Calculated properties

compound & system & theory & remark & result \\
\hline
monolayer PtS2 on a polar monolayer of α-In2Se3-type Ga2Te3 & 2×2 on √3×√3 cells, rotated by 30°, the polar layer strained to fit, the polar layer's dipole towards PtS2, which lies on its fourfold side & optB86b-vdW & not checked against measurements; rough, as the gap is nearly or fully closed; sensitive to the choice of valence shells & interlayer cohesive energy 17.29 meV/Å^2; vdW gap d$_{vdW}$ (atomic plane to atomic plane) 3.430 angstrom \\
ZrSSe on ZrS$_{2}$ with the Se plane at the interface (Se-Zr-S upward), sliding from AbC AbC to AbC BcA stacking & sites lettered from the bottom, anions in capitals, strained to a common lattice & DFT-LDA & not checked against measurements; the LDA lacks long-range dispersion & interlayer binding energy for AbC AbC stacking 14.03 meV/Å^2 \\
bilayer of SnSSe (S-Sn-Se from the bottom) on SnSSe (Se-Sn-S from the bottom) sliding from AcB CbA to AcB AcB stacking & sites lettered from the bottom, anions in capitals & DFT-LDA & not checked against measurements; the LDA lacks long-range dispersion & interlayer binding energy (in AcB AcB stacking) 12.36 meV/Å² \\
2D heterojunction of monolayer GaSe and polar α-In$_{2}$Se$_{3}$-structured monolayer In$_{2}$Te$_{3}$ & 2×2 on √3×√3 cells, rotated by 30°, the polar layer strained to fit, the polar layer's dipole away from GaSe, which lies on its sixfold side & optB86b-vdW & not checked against measurements; sensitive to the choice of valence shells & interlayer cohesive energy 15.64 meV/Å^2; vdW gap d$_{vdW}$ (atomic plane to atomic plane) 3.500 angstrom \\
AP-stacked bilayer GeI$_{2}$ along the sliding path from AbC AcB to AbC BaC & sites lettered from the bottom, anions in capitals & DFT-LDA & not checked against measurements; the LDA lacks long-range dispersion & interlayer cohesive energy 9.00 meV/Å^2 \\
sliding parallel WSi$_{2}$N$_{4}$ bilayer, from AbBcBbA BcCaCcB to AbBcBbA CaAbAaC stacking & sites lettered from the bottom, anions in capitals & optB86b-vdW & not checked against measurements; this method probably binds layers somewhat too strongly & interlayer cohesive energy 27.27 meV/Å^2; sliding energy barrier 11.82 meV per unit cell; sliding energy barrier per unit area 1.613 meV/Å^2 \\
a bilayer of GaSe-type Ga2SSe (S-Ga-Ga-Se from the bottom) on ZrS2 sliding from AbC AbbA to AbC BccB stacking & sites lettered from the bottom, anions in capitals, strained to a common lattice & rev-vdW-DF2 & not checked against measurements; sensitive to the choice of valence shells & interlayer binding energy (in AbC AbbA stacking) 17.62 meV/Å²; sliding barrier per unit cell out of AbC AbbA stacking 24.75 meV per unit cell; energy barrier per interface area for sliding out of AbC AbbA stacking 2.115 meV/Å^2; sliding barrier out of AbC BccB stacking 6.23 meV per unit cell; peak interlayer shear stress (out of AbC AbbA stacking) 435 MPa \\
bilayer of WSiGeN4 (N-Ge-N-W-N-Si-N from the bottom) on WSi2N4 sliding from AbBcBbA BaAcAaB to AbBcBbA CbBaBbC stacking & sites lettered from the bottom, anions in capitals, strained to a common lattice & rev-vdW-DF2 & not checked against measurements; this method probably binds layers somewhat too strongly & interlayer binding energy (in AbBcBbA BaAcAaB stacking) 24.65 meV/Å²; sliding barrier (out of AbBcBbA BaAcAaB stacking) 36.33 meV per unit cell; sliding barrier per area (out of AbBcBbA BaAcAaB stacking) 4.877 meV/Å²; sliding barrier (out of AbBcBbA CbBaBbC stacking) 0.92 meV per unit cell \\
bilayer of MoSiGeN4 (N-Si-N-Mo-N-Ge-N from the bottom) on MoSiGeN4 (N-Ge-N-Mo-N-Si-N from the bottom) sliding from AbBcBbA BcCaCcB to AbBcBbA CaAbAaC stacking & sites lettered from the bottom, anions in capitals & optB86b-vdW & not checked against measurements; this method probably binds layers somewhat too strongly & interlayer cohesive energy 26.88 meV/Å^2; sliding energy barrier 13.39 meV per unit cell; sliding energy barrier per unit area 1.773 meV/Å^2 \\
stack of α-In2Se3 (fourfold side up), α-In2Se3 (fourfold side down) and α-In2Se3 (fourfold side down) (bottom to top) in AcBbA CbBaC AbBcA stacking & sites lettered from the bottom, anions in capitals & rev-vdW-DF2 & not checked against measurements; rough, as the gap is nearly or fully closed; sensitive to the choice of valence shells & interlayer binding energy per van der Waals gap 16.73 meV/Å^2 \\